We ran r²SCAN on Ba (Im-3m) and found that its DOS within ~0.4 eV of E_F is 1.417 states/eV per atom, its G_Hill is 6.16 GPa, its E_VRH is 14.88 GPa, its elastic modulus C11 is 12.97 GPa, its elastic modulus C12 is 6.29 GPa and its elastic modulus C44 is 9.26 GPa. In the lab, Ba (Im-3m) shows a shear modulus of 4.9 GPa (bcc), a Young's modulus of 12.4 GPa (BCC, 298 K), a C11 of 12.6 GPa (single crystal), a C12 of 8 GPa (single crystal) and a C44 of 9.5 GPa (single crystal).

When V_Si× (next to 4 Si and 4 Ti) in ordered Zr₀.₂₅Ti₀.₇₅Si₂ (No. 38) (36 atoms/cell) is calculated with GGA-PBEsol, the DOS within ~0.4 eV of E_F is 0.302 states/eV per atom.

We ran GGA-PBE on W_Nb (3-fold site) in Nb₃C₂I (No. 164) (W doping level: 16.7%) and found that its DOS within ~0.4 eV of E_F is 0.503 states/eV per atom.

We ran GGA-PBE on a neutral O interstitial in NbW (Cmmm) (32-atom cell) and found that its DOS within ~0.4 eV of E_F is 0.602 states/eV per atom.

When a neutral Si-on-Nb antisite in NbTi3C2Si2 (Pmm2) (32-atom cell) is calculated with GGA-PBEsol, the DOS within ~0.4 eV of E_F is 0.568 states/eV per atom.

When Hf₂TiSnS₄Se₄ (No. 8) is calculated with DFT-LDA, the DOS within ~0.4 eV of E_F is 0.191 states/eV per atom.

We ran r²SCAN on Ti substituting for Zr in ZrMo2 (I41/amd) (under -0.8% of biaxial strain in the (001) plane, 1 in 8) and found that its DOS within ~0.4 eV of E_F is 0.586 states/eV per atom.

We ran GGA-PBEsol on Cd_In in body-centered tetragonal indium (on 1 of 27 sublattice sites) and found that its DOS within ~0.4 eV of E_F is 0.434 states/eV per atom.

When Fe₂Co₆NiSi₃ (No. 164) is calculated with DFT-LDA, the DOS within ~0.4 eV of E_F is 0.796 states/eV per atom, the spin polarization near E_F is -42.77 % and the largest on-site spin moment is 2.902 Bohr magnetons.

When V_Sn× (site 1 of 2) in SnGe₂ (No. 156) (24 atoms/cell) is calculated with PBE+D3, the DOS within ~0.4 eV of E_F is 0.257 states/eV per atom.

We ran vdW-DF-cx on Au substituting for Pt in PtPdSi (I-4m2) (1 in 8) and found that its DOS within ~0.4 eV of E_F is 0.422 states/eV per atom.

We ran r²SCAN on a neutral Al-on-Ta antisite (site 1 of 3) in TiTa3Al2C2 (P3m1) (32-atom cell) and found that its DOS within ~0.4 eV of E_F is 0.316 states/eV per atom.